DFT results

- orthorhombic PbSmCuSe3 (Cmcm): r2SCAN+rVV10 shifted to the HSE06 gap refractive index na at 589 nm 3.76, refractive index at 589 nm for light polarized along b 3.42, index of refraction for c-polarized light (589 nm) 3.41
- tetragonal TaPd6Ag (P4/mmm): DFT (r2SCAN) total DOS at the Fermi energy calculated with SOC 0.59 per eV per atom
- orthorhombic TaNbGe (Pnma): DFT (r2SCAN) plasma energy 3.19 eV, RMS Fermi velocity 4.51 ×10⁵ m/s, figure of merit ρ0λ 22.9 ×10⁻¹⁶ Ω m², lowest Drude plasma frequency 2.67 eV, maximum plasma energy ħω_p 3.53 eV, ρλ product along the best axis 19.2 ×10⁻¹⁶ Ω m²
- cubic Ba2PtAu (Fm-3m): DFT (r2SCAN) reflectivity (450 nm) 46 %, reflectivity (550 nm) 44 %, reflectivity (633 nm) 32 %, reflectivity (650 nm) 31 %
- Sc2B3C (Pmm2): DFT (r2SCAN) average Sc Bader charge 1.51 e, average B Bader charge -0.27 e, average C Bader charge -2.22 e
- antiperovskite Gd3AlC: DFT (r2SCAN) average volume per atom 24 Å^3/atom
- tetragonal TiIrPt2 (P4/mmm): DFT (r2SCAN) ρλ along the worst axis 12.7 ×10⁻¹⁶ Ω m²
- MnScGaS4 (Pnma): hybrid DFT (HSE06) theoretical minimum direct band gap 2.26 eV
- monoclinic AgCuF4 (C2/c): DFT (r2SCAN) second-order elastic constant C11 121 GPa, second-order elastic constant C12 45.7 GPa, second-order elastic constant C13 57.5 GPa, second-order elastic constant C22 80.8 GPa, second-order elastic constant C23 44.7 GPa, second-order elastic constant C33 68.5 GPa
- rhombohedral Sr3Rh7P2 (R-3m): DFT (r2SCAN) incompressibility 108 GPa
- rhombohedral CaB9N (R-3m): hybrid DFT (HSE06) theoretical band-gap energy 1.4 eV
- orthorhombic La4PtTe3 (Cmmm): r2SCAN+rVV10 imaginary part of the dielectric constant due to interband transitions at 3 eV 8.9, imaginary part of the dielectric constant due to interband transitions at 5 eV 7.8